First-principles data

According to r2SCAN+U, Li6V5O12 in P1 has a heat of formation of -2.45 eV/atom.
According to r2SCAN+U+rVV10, NaAgMnI4 in I-4 has a ΔE_hull of 67 meV/atom, a density of 4.29 g/cm³ and a ΔH_f (incl. SOC) of -0.778 eV/atom.
At the r2SCAN+rVV10 level, Y4GeSb2Se in P2/m shows an atomic volume of 27.0 Å3/atom.
According to HSE06 hybrid DFT, K2Cr2VS6 in C2/m has a theoretical direct gap E_g^dir of 0.96 eV.
At the r2SCAN meta-GGA level, YMg9Zn3 in C2/m shows a theoretical E_g of 0.00 eV.
At the r2SCAN meta-GGA level, Ti4Ni3 in R-3 shows an electron occupation of the 3d subshell per titanium atom of 3.0, an occupied Ti 3d band center relative to the Fermi level of -1.85 eV, an electron occupation of the 3d subshell per nickel atom of 8.8 and an occupied Ni 3d band center relative to the Fermi level of -2.45 eV.
At the r2SCAN meta-GGA level, mullite-type Al8O5(BO4)(BO3)3 shows an electron occupation of the 3p subshell per aluminum atom of 0.7, an occupied Al 3p band center relative to the valence band maximum of -4.63 eV, an electron occupation of the 2p subshell per boron atom of 1.0, an occupied B 2p band center relative to the valence band maximum of -5.43 eV, an electron occupation of the 2p subshell per oxygen atom of 5.1 and an occupied O 2p band center relative to the valence band maximum of -3.64 eV.
According to r2SCAN+rVV10 shifted to the HSE06 gap, C6H8MnN8O4 in Pnnm has a direct absorption onset at α = 1 μm⁻¹ of 3.50 eV, a theoretical absorption onset relative to the band gap of 0.00 eV, a direct absorption onset at α = 10 μm⁻¹ of 5.30 eV, a direct contribution to the absorption coefficient at 589 nm of 0.00 per μm and a photovoltaic efficiency limit of a 0.5 μm film from direct optical transitions of 0.4 %.
At the r2SCAN meta-GGA level, MgPt5Bi in P4/mmm shows an elastic stiffness constant C11 of 236 GPa, an elastic stiffness constant C12 of 145 GPa, an elastic stiffness constant C13 of 134 GPa, an elastic stiffness constant C33 of 230 GPa, an elastic stiffness constant C44 of 62.7 GPa and an elastic stiffness constant C66 of 98.8 GPa.
At the r2SCAN+rVV10 level, CsK2I3 in Immm shows an E(VB) − E(VB−1) of 0.00 eV.
According to r2SCAN meta-GGA, La2Zn7Sn in P-4m2 has a d_NN(Zn–Zn) of 2.45 Å, a d_NN(Zn–Sn) of 2.68 Å and a d_NN(La–Zn) of 3.31 Å.
According to r2SCAN+rVV10, C9H8MnO6 in P21 has a G-modulus of 10.7 GPa, a tensile modulus of 27.3 GPa, a Poisson's coefficient ν of 0.27, a density of 1.96 g/cm³, a bulk modulus −V(∂P/∂V) of 18.7 GPa and a Ranganathan–Ostoja-Starzewski anisotropy index of 1.2.
According to r2SCAN + spin-orbit coupling, ordered RbBr0.625Cl0.375 in R-3m has a SOC-induced valence-band spin splitting of 0.00 meV, a VB spin-splitting coefficient α of 0.00 eV Å, a spin splitting of the conduction band of 0.00 meV and a k-linear conduction-band spin-splitting coefficient of 0.00 eV Å.
According to r2SCAN meta-GGA, Pb4Ga4GeS12 in P-421c has an electron effective mass of 1.40 mₑ.
According to r2SCAN+rVV10, C10H10F6N2PPd in P-1 has an electron occupation of the 2p subshell per nitrogen atom of 3.6, an occupied N 2p band center relative to the valence band maximum of -5.61 eV, an electron occupation of the 1s subshell per hydrogen atom of 0.6, an occupied H 1s band center relative to the valence band maximum of -6.61 eV, an electron occupation of the 4d subshell per palladium atom of 8.9 and an occupied Pd 4d band center relative to the valence band maximum of -1.92 eV.
According to r2SCAN + spin-orbit coupling, C9H12N4O in P21 has a SOC-induced valence-band spin splitting of 0.00 meV and a spin splitting of the conduction band of 0.00 meV.